Simulation summary

At the r2SCAN+rVV10 level, the reaction Hf-N + H2O → Hf-OH + H-N of one molecule with one Hf-N bond in vitreous Hf2Si2O5N2 (at one 2.17 Å bond picked as typical, with the attacked Hf bonded to 3 N and 5 O, and the leaving N to 1 Si and 3 Hf at angles of 90°, 109° and 125° to the bond, in the product) (remark: a learned potential made the glass; other bonds change too; the attacked bond doesn't fully break) shows a Bader charge of the attacked Hf of 2.55 e, a Bader charge of the leaving N of -1.79 e, a Bader charge of the molecule's O of -1.34 e and a Bader charge of the transferred H of 0.39 e.